Computed values

PET-OMat-S (machine-learned potential) run on In2PN (space group P-4m2), neutral N vacancy, 32-atom cell, from the pure elements finished: formation energy = 0.5 eV
DFT-PBE run on GeSiN2O, (100) film, about 10 Å thick (on the ordered crystal's own axes), with P for the outermost N finished: electron affinity χ = 3.7 eV